Computed values

formula; functional; result
gas-phase reaction Si3H8 → SiH(SiH3)2 + H; PBE0-D3(BJ); "reactant Si-H distance to the leaving group 1.489 Å; total Wiberg-Mayer bond order to the dissociating ligand 0.97; relaxed bond stiffness (inverse compliance) of the bond being cleaved 275 N/m; electronic dissociation energy to frozen fragments 362 kJ/mol"
gas-phase reaction SiH3(OiPr) → SiH2(OiPr) + H; PBE0-D3(BJ); "reactant Si-H distance to the leaving group 1.490 Å; total Wiberg-Mayer bond order to the dissociating ligand 0.91; relaxed bond stiffness (inverse compliance) of the bond being cleaved 276 N/m; q_Bader(leaving ligand) in the reactant -0.68 e; electronic dissociation energy to frozen fragments 386 kJ/mol"